Calculated properties

* thermal atomic layer deposition of Rh on Rh(111) using [RhCl(PF3)2]2, HI and H2, pulsed in that order, doses: 10 Pa for 2 s then 100 Pa for 10 s then 100 Pa for 10 s, with 5 s purges: a mean-field microkinetic model on optB88-vdW//rev-vdW-DF2 (worse than guessing on published processes) (remark: this model missed its lab check; unlimited, CVD-like growth from an endless supply of gas, with solid Rh2P favoured; not yet steady) net GPC (Rh, 400 °C) 2.2 atoms/nm²